Simulation summary

PBEsol predicts that a 2-atom Mn cluster on monolayer WSe2 (lowest form found, unreacted with the surface) (remark: the same calculation in r2SCAN+rVV10 missed its lab check) has an Eb/n relative to isolated adatoms (positive = attractive) of 0.48 eV, a detachment energy of one atom to an isolated adatom of 0.95 eV and a binding energy per atom relative to free atoms (positive = bound) of 1.27 eV.
r2SCAN+rVV10 gives Zn4 cluster on H-terminated Si(111) (one H per top Si atom) (lowest form found, unreacted with the surface) (remark: this method missed its lab check) an Eb/n relative to isolated adatoms (positive = attractive) of 0.34 eV, a detachment energy of one atom to an isolated adatom of 0.67 eV, an energy per atom relative to the bulk metal of 1.25 eV, a binding energy per atom relative to free atoms (positive = bound) of 0.44 eV and an E_frag (2 + 2 atoms, fragments adsorbed) of 1.04 eV.
PBEsol gives W_2 on clean GaAs(110) (lowest form found, including any reaction with the surface) (remark: the same calculation in r2SCAN+rVV10 missed its lab check; it reacts with the surface, and a lower structure may well be missing) an Eb/n relative to isolated adatoms (positive = attractive) of 1.61 eV, an energy per atom relative to the bulk metal of 2.58 eV and a binding energy per atom relative to free atoms (positive = bound) of 6.56 eV.
RPBE gives a 4-atom W cluster on TiN(111) capped by 1 ML NH occupying the N sites of the following layer (lowest form found, unreacted with the surface) (remark: the same calculation in r2SCAN+rVV10 missed its lab check; a larger cell may hold a lower, longer shape; rests on an intact structure that is metastable against reacting with the surface; an idealized termination) an Eb/n relative to isolated adatoms (positive = attractive) of 1.12 eV, a detachment energy of one atom to an isolated adatom of 2.35 eV, an energy per atom relative to the bulk metal of 2.80 eV, a binding energy per atom relative to free atoms (positive = bound) of 4.86 eV and an E_frag (2 + 2 atoms, fragments adsorbed) of 2.89 eV.
RPBE predicts that a 4-atom Au cluster on Ru(0001), with a full layer of H in fcc hollows (lowest form found, unreacted with the surface) (remark: the same calculation in r2SCAN+rVV10 missed its lab check; rests on an intact structure that is metastable against reacting with the surface) has an Eb/n relative to isolated adatoms (positive = attractive) of 0.57 eV, a detachment energy of one atom to an isolated adatom of 0.61 eV and an E_frag (2 + 2 atoms, fragments adsorbed) of 1.00 eV.
r2SCAN+rVV10 predicts that Mn_5/c-TaN(100) (clean surface, distorted cubic substrate) (lowest form found, unreacted with the surface) (remark: this method missed its lab check; rests on an intact structure that is metastable against reacting with the surface; the slab's magnetism may be an artefact; a soft, vacancy-free slab, unlike the real crystal) has an Eb/n relative to isolated adatoms (positive = attractive) of 0.68 eV, a detachment energy of one atom to an isolated adatom of 0.99 eV and an E_frag (3 + 2 atoms, fragments adsorbed) of 0.70 eV.
r2SCAN+rVV10 gives the W2 cluster on a (101)-oriented α-cristobalite SiO2 substrate with NH2 at an areal density of 4.9 nm⁻² (lowest form found, unreacted with the surface) (remark: this method missed its lab check; may include a change of the surface itself; rests on an intact structure that is metastable against reacting with the surface; the surface is metastable, as it has a lower form) an Eb/n relative to isolated adatoms (positive = attractive) of 1.91 eV and a detachment energy of one atom to an isolated adatom of 3.82 eV.
HSE06+D3(BJ)//r2SCAN+rVV10 gives Sb_4 cluster on monolayer MoS2 (lowest form found, unreacted with the surface) (remark: the same calculation in r2SCAN+rVV10 missed its lab check) an Eb/n relative to isolated adatoms (positive = attractive) of 2.08 eV, a binding energy per atom relative to free atoms (positive = bound) of 2.57 eV and an E_frag (2 + 2 atoms, fragments adsorbed) of 3.27 eV.